First-principles data

TbAu₃Al₇ in R-3c, gold-197 Mössbauer spectra
functional: r2SCAN
Au quadrupole splitting: -0.72 mm/s
principal component of the electric field gradient at the gold site: -6.10 ×10²¹ V/m²
EFG asymmetry (Au): 0.86

La4Ag3Au in Pmm2, 197Au Mössbauer spectrum
functional: r2SCAN
Au quadrupole splitting: 1.92 mm/s
principal component of the electric field gradient at the gold site: 18.1 ×10²¹ V/m²
EFG asymmetry (Au): 0.10

WCoRuIr in Pmmm, iridium-193 Mössbauer spectra
functional: r2SCAN
Ir quadrupole splitting: -1.31 mm/s
principal component of the electric field gradient at the iridium site: -7.52 ×10²¹ V/m²
EFG asymmetry (Ir): 0.90

Y2IrSi2 in C2/m, 193Ir Mössbauer spectrum
functional: r2SCAN
Ir quadrupole splitting: 2.28 mm/s
principal component of the electric field gradient at the iridium site: 13.3 ×10²¹ V/m²
EFG asymmetry (Ir): 0.82

HfAuGe₂ in P4/nmm, gold-197 Mössbauer spectra
functional: r2SCAN
Au quadrupole splitting: 0.74 mm/s
principal component of the electric field gradient at the gold site: 6.99 ×10²¹ V/m²
EFG asymmetry (Au): 0.00

2H-gold, gold-197 Mössbauer spectra
functional: r2SCAN
Au quadrupole splitting: 0.18 mm/s
principal component of the electric field gradient at the gold site: 1.74 ×10²¹ V/m²
EFG asymmetry (Au): 0.00

Hf₃RhAu₂Al₃ in P-62m, gold-197 Mössbauer spectra
functional: r2SCAN
Au quadrupole splitting: -1.46 mm/s
principal component of the electric field gradient at the gold site: -13.7 ×10²¹ V/m²
EFG asymmetry (Au): 0.00

ZnAu₂F₁₂ in C2/c, gold-197 Mössbauer spectra
functional: r2SCAN
Au quadrupole splitting: -0.31 mm/s
principal component of the electric field gradient at the gold site: -2.90 ×10²¹ V/m²
EFG asymmetry (Au): 0.31

Sc₄Cu₃Au in Pmmm, gold-197 Mössbauer spectra
functional: r2SCAN
Au quadrupole splitting: 0.96 mm/s
principal component of the electric field gradient at the gold site: 9.00 ×10²¹ V/m²
EFG asymmetry (Au): 0.17

CeIr₂B₂C in I4/mmm, iridium-193 Mössbauer spectra
functional: r2SCAN
Ir quadrupole splitting: 7.33 mm/s
principal component of the electric field gradient at the iridium site: 47.5 ×10²¹ V/m²
EFG asymmetry (Ir): 0.01

YAuGa3 in I4mm, 197Au Mössbauer spectrum
functional: r2SCAN
Au quadrupole splitting: -1.14 mm/s
principal component of the electric field gradient at the gold site: -10.7 ×10²¹ V/m²
EFG asymmetry (Au): 0.00

Sc₂ZrNiAu₂Al₃ in Amm2, gold-197 Mössbauer spectra
functional: r2SCAN
Au quadrupole splitting: 1.43 mm/s
principal component of the electric field gradient at the gold site: 11.7 ×10²¹ V/m²
EFG asymmetry (Au): 0.99

aurostibite (gold diantimonide), gold-197 Mössbauer spectra
functional: r2SCAN
Au quadrupole splitting: -0.14 mm/s
principal component of the electric field gradient at the gold site: -1.28 ×10²¹ V/m²
EFG asymmetry (Au): 0.00

La₂CuAu in Pmc2₁, gold-197 Mössbauer spectra
functional: r2SCAN
Au quadrupole splitting: -2.77 mm/s
principal component of the electric field gradient at the gold site: -25.3 ×10²¹ V/m²
EFG asymmetry (Au): 0.44

CdIrAsO₆ in P-31c, iridium-193 Mössbauer spectra
functional: r2SCAN
Ir quadrupole splitting: -0.95 mm/s
principal component of the electric field gradient at the iridium site: -6.18 ×10²¹ V/m²
EFG asymmetry (Ir): 0.00

LaTaIr in P4/nmm, iridium-193 Mössbauer spectra
functional: r2SCAN
Ir quadrupole splitting: -0.41 mm/s
principal component of the electric field gradient at the iridium site: -2.63 ×10²¹ V/m²
EFG asymmetry (Ir): 0.00

Ni₂Ru₂Ir in P2₁/m, iridium-193 Mössbauer spectra
functional: r2SCAN
Ir quadrupole splitting: 0.49 mm/s
principal component of the electric field gradient at the iridium site: 3.10 ×10²¹ V/m²
EFG asymmetry (Ir): 0.35

Pd₆Ag₂Au in Fmmm, gold-197 Mössbauer spectra
functional: r2SCAN
Au quadrupole splitting: -0.32 mm/s
principal component of the electric field gradient at the gold site: -2.94 ×10²¹ V/m²
EFG asymmetry (Au): 0.41

La₃Co₃Au in P2₁/m, gold-197 Mössbauer spectra
functional: r2SCAN
Au quadrupole splitting: 1.07 mm/s
principal component of the electric field gradient at the gold site: 9.51 ×10²¹ V/m²
EFG asymmetry (Au): 0.60

MgRhAuZn in Pmmm, gold-197 Mössbauer spectra
functional: r2SCAN
Au quadrupole splitting: 3.23 mm/s
principal component of the electric field gradient at the gold site: 30.4 ×10²¹ V/m²
EFG asymmetry (Au): 0.10

Y₃IrAg in Fmmm, iridium-193 Mössbauer spectra
functional: r2SCAN
Ir quadrupole splitting: 1.09 mm/s
principal component of the electric field gradient at the iridium site: 6.44 ×10²¹ V/m²
EFG asymmetry (Ir): 0.79

Mg₃Ir₃Cu₂B in P-62m, iridium-193 Mössbauer spectra
functional: r2SCAN
Ir quadrupole splitting: 1.71 mm/s
principal component of the electric field gradient at the iridium site: 10.3 ×10²¹ V/m²
EFG asymmetry (Ir): 0.68

Zr₃MnCo₇Ir in R3m, iridium-193 Mössbauer spectra
functional: r2SCAN
Ir quadrupole splitting: -2.21 mm/s
principal component of the electric field gradient at the iridium site: -14.4 ×10²¹ V/m²
EFG asymmetry (Ir): 0.00

NiIrPt₆ in I4/mmm, iridium-193 Mössbauer spectra
functional: r2SCAN
Ir quadrupole splitting: -0.83 mm/s
principal component of the electric field gradient at the iridium site: -5.41 ×10²¹ V/m²
EFG asymmetry (Ir): 0.00

Hf4AuC2N in R-3m, 197Au Mössbauer spectrum
functional: r2SCAN
Au quadrupole splitting: -4.84 mm/s
principal component of the electric field gradient at the gold site: -45.6 ×10²¹ V/m²
EFG asymmetry (Au): 0.00

ScCoIrSi2 in I-4m2, 193Ir Mössbauer spectrum
functional: r2SCAN
Ir quadrupole splitting: 0.54 mm/s
principal component of the electric field gradient at the iridium site: 3.53 ×10²¹ V/m²
EFG asymmetry (Ir): 0.00

MnRh2Ir in P4/mmm, 193Ir Mössbauer spectrum
functional: r2SCAN
Ir quadrupole splitting: -0.60 mm/s
principal component of the electric field gradient at the iridium site: -3.88 ×10²¹ V/m²
EFG asymmetry (Ir): 0.00

Sr₂IrZn₃Sn₄ in P-4m2, iridium-193 Mössbauer spectra
functional: r2SCAN
Ir quadrupole splitting: -0.82 mm/s
principal component of the electric field gradient at the iridium site: -5.29 ×10²¹ V/m²
EFG asymmetry (Ir): 0.00

Sr₂BiIrO₆ in R-3, iridium-193 Mössbauer spectra
functional: r2SCAN
Ir quadrupole splitting: -4.79 mm/s
principal component of the electric field gradient at the iridium site: -31.1 ×10²¹ V/m²
EFG asymmetry (Ir): 0.00

Ba₂PdAu in P4/mmm, gold-197 Mössbauer spectra
functional: r2SCAN
Au quadrupole splitting: 0.43 mm/s
principal component of the electric field gradient at the gold site: 4.06 ×10²¹ V/m²
EFG asymmetry (Au): 0.00

AgAuTe₂S₂ in P2/c, gold-197 Mössbauer spectra
functional: r²SCAN+rVV10
Au quadrupole splitting: 2.39 mm/s
principal component of the electric field gradient at the gold site: 22.5 ×10²¹ V/m²
EFG asymmetry (Au): 0.15

PtAuSb₄ in P2₁/c, gold-197 Mössbauer spectra
functional: r2SCAN
Au quadrupole splitting: -0.21 mm/s
principal component of the electric field gradient at the gold site: -1.84 ×10²¹ V/m²
EFG asymmetry (Au): 0.80